First-principles data

We ran optB88-vdW on AlAg8 (space group I4/mmm, tetragonal) and found that its density of states within about 0.2 eV of the Fermi level is 0.270 states/eV per atom. We ran TASK on a neutral Se vacancy in Sr3SSe2 (space group Immm) (30-atom cell) and found that its theoretical widest gap near the Fermi level is 2.628 eV and its theoretical gap between filled and empty levels is 1.094 eV. When a niobium substitutional on titanium (site 1 of 2) in Ti3GeO8 (space group P-4m2, tetragonal) (substitution level 1/12) is calculated with SevenNet-0 (machine-learned potential), the substitution energy is 1.54 eV. We ran PBEsol on Pt4Rb2Se3S3 (space group P1, triclinic) and found that its energy of formation is -0.67 eV per atom. We ran PBEsol on the (110) face of AlZnTi2 (space group P4/mmm, tetragonal) (thickness t = 7.9 Å) and found that its surface energy is 1.89 J/m². We ran rev-vdW-DF2 on Sb2STe2 (space group P-1, triclinic) and found that its theoretical gap between filled and empty levels is 0.000 eV. When Al2GaMg2 (space group P2/m, monoclinic) is calculated with r2SCAN+D3(BJ) (remark: doubtful: it includes the strain energy of another functional's geometry), the energy of formation is -0.01 eV per atom. When MoZrSe4 (space group Cm, monoclinic) is calculated with r²SCAN (remark: doubtful: it includes the strain energy of another functional's geometry), the energy of formation is -1.01 eV per atom. We ran HSE06 on a (110) thin film of Au2La (approx. thickness 8 Å, Pt instead of the outermost Au) and found that its theoretical band gap is 0.00 eV. We ran rev-vdW-DF2 on an atomically thin sheet of Hf3S2SeTe3 (space group R3, rhombohedral) (1L) and found that its work function is 4.86 eV. When a neutral palladium vacancy in Pd3Mg4 (space group R-3, rhombohedral) (28 atoms per supercell) is calculated with HSE06 (remark: doubtful), the density of states within about 0.4 eV of the Fermi level is 0.329 states/eV per atom. We ran HSE06 on Ti3Si (space group Pm-3n, cubic) and found that its density of states within about 0.4 eV of the Fermi level is 1.075 states/eV per atom. We ran HISS on a neutral tin vacancy in SnRh2Y (space group P63/mmc, hexagonal) (32 atoms per supercell) and found that its density of states within about 0.4 eV of the Fermi level is 0.459 states/eV per atom. We ran HSE06 on the (110) surface of TaNbCrFe (space group P4mm) (4.3 Å film) and found that its theoretical band gap is 0.00 eV. We ran r2SCAN+rVV10 on a neutral oxygen vacancy (site 1 of 3) in HfSi2O6 (space group C2/c, monoclinic) (36-atom supercell, elemental reference states) and found that its defect formation energy is 6.74 eV. When the (11-20) face of Y2C (space group P-3m1, trigonal) (thickness t = 8.9 Å) is calculated with MS-B86bl, the density of states within about 0.2 eV of the Fermi level is 0.768 states/eV per atom.